Relaxed structures from a DFT study of interstitial Ni at the Ga core of the perfect 60° dislocation in GaP (F-43m)

They can include metastable forms and reference structures, such as a clean host or a free molecule. Learned potentials proposed many of the starting structures, and made any amorphous part.

The defect in the dipole's cell (Ga288NiP288), relaxed in r2SCAN:
577
Lattice="18.2202 -18.9769 -0.8794 21.7806 18.9769 0.4988 0 0 15.4207" pbc="T T T"
P 23.827 -0.423 -0.243
P 22.115 -3.57 -0.002
Ga 17.619 -2.773 -0.016
Ga 24.329 -2.765 -0.001
P 20.066 -6.728 0.144
Ga 22.283 -5.94 0.124
P 15.47 -3.612 0.067
P 19.859 -16.215 0.19
Ga 15.505 -15.422 0.247
Ga 22.147 -15.418 0.189
P 22.302 -13.045 0.217
Ga 17.868 -12.255 0.245
Ga 24.574 -12.285 0.234
P 17.907 -9.894 0.245
P 24.623 -9.888 0.213
Ga 20.123 -9.095 0.203
P 26.879 -6.659 0.189
Ga 15.636 -5.959 0.202
P 29.166 -3.313 0.182
P 15.652 -13.064 0.303
Ga 26.877 -9.082 0.251
Ga 29.133 -5.77 0.252
P 10.662 -0.664 0.264
Ga 13.527 -9.126 0.359
P 13.471 -6.798 0.36
Ga 11.187 -2.933 0.385
P 11.33 -9.905 0.482
Ga 31.617 -2.641 0.483
Ga 9.109 -6.137 0.588
P 38.906 -0.426 0.628
P 6.886 -6.79 0.693
P 9.098 -3.849 0.707
P 32.218 -0.311 0.705
Ga 34.552 0.425 0.67
Ga 4.985 -2.755 0.842
P 35.059 2.756 0.807
Ga 33.121 6.759 0.924
P 5.522 -0.436 1.035
Ga 7.87 0.292 1.043
Ga 1.183 0.417 1.006
Ga 30.912 3.796 0.968
P 30.896 6.093 1.023
P 8.491 2.625 1.106
P 28.766 2.962 1.148
Ga 28.67 9.874 1.123
Ga 10.912 3.312 1.229
P 10.882 5.77 1.211
Ga 26.5 6.802 1.198
P 13.133 9.083 1.235
P 26.464 9.126 1.216
P 24.335 5.955 1.301
Ga 13.126 6.655 1.282
P 19.875 9.075 1.329
Ga 15.39 9.872 1.303
Ga 22.091 9.883 1.305
P 22.148 12.243 1.335
P 15.454 12.264 1.31
Ga 24.365 13.061 1.297
P 15.622 2.723 1.407
P 22.312 2.749 1.445
Ga 17.836 3.539 1.434
Ga 24.455 3.609 1.358
P 17.695 5.91 1.356
Ga 19.911 6.709 1.352
Ga 17.726 13.03 1.351
P 17.923 15.398 1.411
P 24.536 15.417 1.375
Ga 20.21 16.209 1.419
P 13.864 -0.518 1.493
P 27.14 -0.361 1.536
Ga 16.012 0.364 1.59
P 20.522 -0.428 1.671
Ga 22.686 0.402 1.653
P 18.759 -3.578 1.934
Ga 20.946 -2.775 1.9
P 25.552 -3.533 1.968
Ga 14.348 -2.816 1.976
Ga 27.781 -2.666 1.982
Ga 18.792 -15.411 2.125
Ga 21.196 -12.252 2.145
P 21.243 -9.881 2.133
Ga 23.483 -9.099 2.13
P 16.746 -6.747 2.13
P 23.443 -6.718 2.067
Ga 18.936 -5.938 2.064
Ga 25.678 -5.912 2.091
Ga 29.052 0.847 2.066
P 16.547 -16.235 2.159
P 18.955 -13.047 2.165
Ga 14.6 -12.245 2.245
P 28 -9.919 2.198
Ga 16.81 -9.099 2.177
P 30.269 -6.608 2.213
P 14.615 -9.906 2.272
Ga 12.374 -6.036 2.304
P 12.258 -3.717 2.291
Ga 10.23 -9.164 2.431
Ga 32.562 -5.887 2.352
P 32.722 -3.502 2.41
P 10.204 -6.86 2.489
Ga 35.072 -2.758 2.465
Ga 5.846 -5.974 2.644
P 35.599 -0.424 2.565
Ga 37.879 0.399 2.561
P 5.933 -3.636 2.745
Ga 8.145 -2.977 2.674
Ga 31.408 0.688 2.712
Ga 34.105 3.638 2.759
P 34.176 5.966 2.833
P 2.21 -0.404 2.931
P 31.896 2.967 2.877
P 8.763 -0.71 2.996
Ga 4.503 0.406 2.961
P 5.015 2.746 2.995
Ga 7.367 3.469 3.029
P 7.468 5.868 3.049
Ga 29.806 6.832 2.973
P 29.776 9.139 3.029
Ga 27.668 3.761 3.085
P 27.611 6.069 3.107
Ga 9.753 6.622 3.118
Ga 12.009 9.925 3.144
P 12.172 2.606 3.194
P 14.304 5.883 3.23
Ga 23.228 6.739 3.234
P 16.52 9.075 3.239
P 23.186 9.091 3.225
Ga 25.381 9.907 3.159
P 25.415 12.247 3.208
Ga 12.62 0.234 3.311
P 25.578 2.814 3.277
Ga 14.408 3.491 3.296
P 21.038 5.919 3.284
Ga 16.542 6.692 3.271
Ga 18.761 9.864 3.257
P 18.826 12.235 3.276
Ga 21.067 13.039 3.272
P 21.264 15.402 3.338
Ga 23.512 16.235 3.318
P 19 2.744 3.385
Ga 21.185 3.557 3.359
Ga 25.954 0.489 3.463
Ni 28.052 -0.734 3.585
P 17.193 -0.432 3.564
P 23.851 -0.426 3.616
Ga 19.365 0.39 3.561
Ga 17.619 -2.773 3.839
P 15.471 -3.612 3.922
P 22.128 -3.569 3.858
Ga 24.349 -2.768 3.867
P 19.858 -16.214 4.046
Ga 22.147 -15.417 4.045
P 20.068 -6.727 4
P 26.884 -6.641 4.044
Ga 22.286 -5.939 3.981
Ga 15.513 -15.42 4.101
P 22.303 -13.043 4.072
Ga 17.87 -12.253 4.1
Ga 24.577 -12.282 4.09
P 17.908 -9.892 4.1
P 24.627 -9.882 4.068
Ga 20.124 -9.094 4.058
Ga 26.883 -9.073 4.107
Ga 15.637 -5.959 4.057
Ga 29.132 -5.724 4.098
P 29.18 -3.18 4.066
P 10.662 -0.664 4.118
P 15.656 -13.062 4.158
Ga 13.527 -9.125 4.214
P 13.471 -6.798 4.215
Ga 11.187 -2.933 4.24
P 11.33 -9.902 4.337
Ga 31.656 -2.624 4.339
Ga 9.109 -6.137 4.443
P 6.886 -6.79 4.548
P 38.898 -0.423 4.489
Ga 34.62 0.417 4.513
P 9.097 -3.849 4.562
P 32.343 -0.328 4.554
Ga 4.984 -2.755 4.698
P 35.075 2.755 4.662
Ga 30.886 3.807 4.834
Ga 33.119 6.762 4.78
P 5.522 -0.436 4.891
Ga 7.87 0.292 4.898
Ga 1.179 0.417 4.865
P 30.892 6.103 4.88
P 8.491 2.625 4.961
P 28.731 2.993 4.998
Ga 28.67 9.874 4.979
Ga 10.912 3.312 5.084
P 10.882 5.77 5.065
Ga 13.126 6.655 5.136
Ga 26.501 6.802 5.054
P 13.135 9.083 5.088
P 26.463 9.126 5.071
Ga 24.462 3.598 5.201
P 17.695 5.91 5.211
P 24.338 5.948 5.154
Ga 19.912 6.709 5.207
P 19.875 9.075 5.184
Ga 15.391 9.874 5.158
Ga 22.091 9.883 5.16
P 22.148 12.243 5.19
P 15.453 12.266 5.166
Ga 17.725 13.032 5.207
Ga 24.365 13.061 5.152
P 24.536 15.417 5.23
P 13.864 -0.517 5.348
P 15.622 2.723 5.262
P 22.315 2.748 5.298
Ga 17.836 3.539 5.289
P 17.923 15.401 5.269
Ga 20.209 16.211 5.275
Ga 16.012 0.365 5.445
P 20.53 -0.427 5.525
Ga 22.698 0.402 5.505
P 27.181 -0.432 5.609
Ga 29.115 0.771 5.584
P 18.76 -3.577 5.788
P 25.583 -3.532 5.839
Ga 14.348 -2.815 5.83
Ga 20.947 -2.775 5.753
P 23.447 -6.718 5.924
Ga 18.936 -5.937 5.919
P 16.547 -16.235 6.017
Ga 18.793 -15.411 5.982
P 18.956 -13.047 6.02
Ga 21.196 -12.252 6.001
P 21.244 -9.881 5.988
Ga 16.81 -9.099 6.033
Ga 23.484 -9.098 5.986
P 16.747 -6.747 5.985
Ga 25.682 -5.909 5.953
Ga 27.85 -2.692 5.983
Ga 14.599 -12.247 6.099
P 14.615 -9.907 6.127
P 28 -9.918 6.053
P 30.265 -6.6 6.062
P 12.258 -3.717 6.146
Ga 12.374 -6.036 6.159
Ga 32.56 -5.885 6.209
Ga 10.229 -9.163 6.287
P 10.204 -6.859 6.344
P 32.729 -3.501 6.272
Ga 35.074 -2.756 6.326
P 35.594 -0.423 6.446
Ga 37.875 0.399 6.433
Ga 5.846 -5.974 6.499
Ga 8.145 -2.977 6.529
Ga 31.352 0.666 6.466
P 5.933 -3.636 6.6
Ga 34.094 3.632 6.604
P 31.894 2.941 6.713
P 34.176 5.962 6.684
P 2.211 -0.404 6.787
Ga 4.503 0.406 6.816
Ga 29.802 6.834 6.83
P 8.763 -0.71 6.851
P 5.015 2.746 6.85
Ga 7.367 3.469 6.884
Ga 27.658 3.759 6.932
P 7.469 5.868 6.904
P 29.775 9.141 6.885
P 12.172 2.606 7.049
P 27.607 6.07 6.968
Ga 9.753 6.623 6.973
Ga 12.008 9.93 6.99
Ga 25.38 9.908 7.014
P 25.57 2.819 7.138
P 14.304 5.883 7.085
P 21.039 5.918 7.138
Ga 16.542 6.693 7.126
Ga 23.23 6.734 7.088
P 16.52 9.076 7.094
P 23.186 9.088 7.079
Ga 18.76 9.864 7.112
P 18.826 12.235 7.131
P 25.415 12.248 7.063
Ga 21.067 13.04 7.127
Ga 12.619 0.234 7.165
P 19.002 2.745 7.239
Ga 14.407 3.491 7.15
Ga 21.188 3.557 7.212
P 21.264 15.402 7.193
Ga 23.512 16.234 7.174
P 17.194 -0.431 7.418
Ga 19.368 0.39 7.413
Ga 25.968 0.509 7.419
P 23.852 -0.42 7.471
P 22.123 -3.569 7.711
Ga 17.619 -2.772 7.693
Ga 24.341 -2.766 7.712
Ga 22.286 -5.938 7.835
P 15.471 -3.611 7.777
P 19.859 -16.215 7.902
Ga 22.147 -15.418 7.901
P 22.302 -13.045 7.928
Ga 24.575 -12.285 7.945
P 24.624 -9.888 7.924
Ga 20.124 -9.094 7.913
P 20.069 -6.727 7.855
P 26.883 -6.66 7.904
Ga 15.637 -5.958 7.912
P 29.193 -3.333 7.937
Ga 15.505 -15.423 7.955
P 15.652 -13.064 8.013
Ga 17.868 -12.255 7.954
P 17.908 -9.893 7.955
Ga 26.878 -9.082 7.965
Ga 29.141 -5.78 7.982
P 10.662 -0.663 7.973
Ga 13.527 -9.125 8.069
P 13.471 -6.797 8.07
Ga 11.186 -2.933 8.095
P 11.331 -9.903 8.191
Ga 31.636 -2.638 8.193
Ga 9.109 -6.136 8.298
P 38.904 -0.425 8.349
P 6.886 -6.789 8.403
P 9.097 -3.849 8.417
P 32.226 -0.308 8.39
Ga 34.549 0.421 8.369
P 35.061 2.753 8.513
Ga 4.984 -2.755 8.553
Ga 33.122 6.762 8.632
P 5.521 -0.436 8.747
Ga 1.182 0.417 8.722
Ga 30.909 3.8 8.671
P 30.898 6.097 8.73
Ga 7.87 0.292 8.754
P 8.491 2.625 8.817
P 28.749 3.006 8.838
Ga 28.67 9.876 8.834
Ga 10.912 3.312 8.939
P 10.882 5.77 8.92
Ga 26.498 6.807 8.908
P 13.132 9.085 8.94
P 26.462 9.129 8.928
P 24.337 5.949 9.012
Ga 13.125 6.656 8.989
P 19.875 9.075 9.039
Ga 15.389 9.872 9.013
Ga 22.091 9.883 9.014
P 22.148 12.244 9.045
P 15.453 12.265 9.021
Ga 24.365 13.06 9.008
P 15.622 2.723 9.116
Ga 17.836 3.539 9.143
Ga 24.459 3.6 9.067
P 17.695 5.911 9.066
Ga 19.912 6.709 9.062
Ga 17.726 13.03 9.063
P 17.925 15.398 9.128
P 24.536 15.416 9.087
Ga 20.211 16.209 9.132
P 13.863 -0.518 9.202
P 22.313 2.747 9.154
Ga 16.011 0.365 9.298
P 20.525 -0.427 9.38
P 27.161 -0.347 9.378
Ga 22.692 0.4 9.359
P 18.758 -3.578 9.643
Ga 20.945 -2.775 9.607
P 25.575 -3.519 9.688
Ga 14.347 -2.816 9.685
Ga 29.065 0.868 9.665
Ga 18.789 -15.411 9.836
P 21.244 -9.88 9.843
Ga 23.485 -9.096 9.841
P 16.747 -6.747 9.84
P 23.449 -6.713 9.779
Ga 18.936 -5.938 9.774
Ga 25.686 -5.904 9.805
Ga 27.829 -2.664 9.756
P 16.542 -16.236 9.87
P 18.954 -13.047 9.875
Ga 21.195 -12.252 9.856
P 27.999 -9.925 9.91
Ga 16.811 -9.099 9.887
P 30.273 -6.632 9.933
Ga 14.599 -12.246 9.954
P 14.615 -9.906 9.982
Ga 12.374 -6.036 10.014
P 12.257 -3.717 10
Ga 10.23 -9.164 10.141
Ga 32.56 -5.892 10.065
P 32.723 -3.504 10.123
P 10.204 -6.86 10.199
Ga 35.068 -2.757 10.179
P 35.571 -0.42 10.285
Ga 37.861 0.398 10.278
Ga 5.846 -5.974 10.355
Ga 8.146 -2.977 10.384
Ga 31.357 0.684 10.378
P 5.934 -3.637 10.456
Ga 34.101 3.637 10.461
P 34.176 5.965 10.54
P 2.21 -0.404 10.645
P 31.899 2.955 10.572
P 8.764 -0.711 10.706
Ga 4.503 0.405 10.673
P 5.014 2.745 10.706
Ga 7.366 3.468 10.739
Ga 29.807 6.83 10.681
P 29.776 9.138 10.739
Ga 27.652 3.765 10.78
P 7.468 5.866 10.759
P 27.609 6.073 10.82
Ga 9.752 6.619 10.829
P 12.172 2.605 10.904
P 14.303 5.883 10.939
Ga 23.227 6.74 10.941
P 16.52 9.075 10.949
P 23.185 9.092 10.934
Ga 12.011 9.913 10.856
Ga 25.382 9.905 10.873
P 25.416 12.246 10.92
Ga 12.62 0.234 11.02
P 25.572 2.803 10.995
Ga 14.407 3.491 11.004
P 21.038 5.919 10.993
Ga 16.542 6.692 10.981
Ga 18.76 9.864 10.967
P 18.826 12.234 10.988
Ga 21.067 13.038 10.983
Ga 23.512 16.234 11.03
P 18.999 2.745 11.094
Ga 21.185 3.557 11.067
P 21.264 15.401 11.05
P 17.19 -0.432 11.272
P 23.849 -0.418 11.326
Ga 19.362 0.39 11.267
Ga 25.98 0.475 11.257
Ga 17.617 -2.772 11.548
P 15.469 -3.612 11.631
P 22.12 -3.569 11.565
Ga 24.335 -2.761 11.567
P 20.068 -6.727 11.709
Ga 22.285 -5.939 11.69
P 19.855 -16.215 11.757
Ga 15.507 -15.423 11.81
Ga 22.145 -15.418 11.756
P 22.301 -13.045 11.783
Ga 17.868 -12.255 11.81
Ga 24.574 -12.285 11.8
P 17.907 -9.893 11.81
P 24.623 -9.887 11.779
Ga 20.123 -9.094 11.768
Ga 26.878 -9.082 11.818
P 26.881 -6.656 11.757
Ga 15.636 -5.959 11.767
Ga 29.134 -5.764 11.824
P 29.167 -3.297 11.755
P 10.663 -0.664 11.828
P 15.653 -13.064 11.868
Ga 13.527 -9.125 11.924
P 13.471 -6.797 11.925
P 11.331 -9.902 12.047
Ga 11.187 -2.933 11.95
Ga 31.626 -2.639 12.04
Ga 9.109 -6.138 12.153
P 38.889 -0.423 12.201
Ga 34.565 0.419 12.226
P 6.886 -6.792 12.259
P 9.098 -3.85 12.272
P 32.256 -0.319 12.261
Ga 4.986 -2.755 12.408
P 35.064 2.753 12.369
Ga 30.906 3.806 12.529
Ga 33.122 6.763 12.488
P 5.524 -0.437 12.601
Ga 7.872 0.291 12.609
Ga 1.173 0.417 12.576
P 30.897 6.101 12.587
P 8.492 2.624 12.672
P 28.746 3.004 12.687
Ga 28.671 9.872 12.689
Ga 10.912 3.311 12.795
P 10.882 5.767 12.776
Ga 13.127 6.65 12.847
Ga 26.504 6.795 12.77
P 13.136 9.074 12.801
P 26.466 9.121 12.786
Ga 24.456 3.612 12.906
P 17.694 5.91 12.921
P 24.335 5.956 12.864
Ga 19.911 6.708 12.917
P 19.875 9.074 12.894
Ga 15.39 9.871 12.87
Ga 22.09 9.882 12.87
P 22.148 12.243 12.9
P 15.454 12.264 12.878
Ga 17.725 13.031 12.918
Ga 24.365 13.061 12.863
P 24.537 15.416 12.941
P 15.621 2.723 12.972
P 22.313 2.75 13.008
Ga 17.835 3.539 12.999
P 17.92 15.401 12.982
Ga 20.206 16.21 12.987
P 13.863 -0.518 13.058
P 20.518 -0.428 13.232
P 27.156 -0.343 13.232
Ga 16.011 0.365 13.154
Ga 22.682 0.402 13.207
P 18.756 -3.578 13.497
P 25.571 -3.518 13.541
Ga 14.348 -2.816 13.541
Ga 20.941 -2.775 13.461
Ga 29.07 0.861 13.503
P 23.448 -6.714 13.633
Ga 18.935 -5.938 13.629
Ga 27.822 -2.661 13.606
P 16.541 -16.236 13.727
Ga 18.789 -15.411 13.692
P 18.954 -13.047 13.73
Ga 21.195 -12.252 13.711
P 21.244 -9.88 13.698
Ga 16.81 -9.1 13.743
Ga 23.484 -9.096 13.696
P 16.746 -6.748 13.695
Ga 25.684 -5.904 13.659
Ga 14.599 -12.246 13.809
P 14.615 -9.907 13.837
P 27.999 -9.924 13.764
P 30.268 -6.624 13.778
Ga 12.373 -6.037 13.87
Ga 32.557 -5.89 13.92
P 12.258 -3.718 13.856
Ga 10.23 -9.165 13.997
P 32.711 -3.5 13.979
Ga 35.062 -2.756 14.035
P 10.204 -6.86 14.054
Ga 37.859 0.399 14.139
Ga 5.847 -5.974 14.21
Ga 8.146 -2.977 14.24
P 35.565 -0.42 14.151
Ga 31.355 0.684 14.222
P 5.934 -3.637 14.311
Ga 34.101 3.637 14.315
P 31.9 2.954 14.426
P 34.176 5.965 14.395
P 2.212 -0.405 14.494
Ga 4.504 0.406 14.525
Ga 29.807 6.829 14.54
P 8.764 -0.711 14.562
P 5.014 2.745 14.56
Ga 7.366 3.468 14.594
P 7.468 5.866 14.614
P 29.776 9.136 14.595
Ga 27.668 3.737 14.653
P 27.616 6.053 14.684
Ga 9.752 6.619 14.683
Ga 12.01 9.917 14.706
Ga 25.381 9.907 14.725
P 12.172 2.605 14.76
P 25.56 2.837 14.844
P 14.304 5.882 14.797
P 21.037 5.919 14.849
Ga 16.542 6.691 14.837
Ga 23.226 6.738 14.798
P 16.521 9.074 14.805
P 23.186 9.091 14.789
Ga 18.76 9.863 14.822
P 18.827 12.234 14.841
P 25.415 12.247 14.774
Ga 21.068 13.038 14.837
Ga 12.62 0.234 14.877
P 19 2.745 14.95
Ga 14.408 3.49 14.862
Ga 21.186 3.558 14.923
P 21.265 15.401 14.902
Ga 23.513 16.234 14.883
Ga 25.921 0.523 15.048
P 17.192 -0.432 15.129
Ga 19.364 0.39 15.125
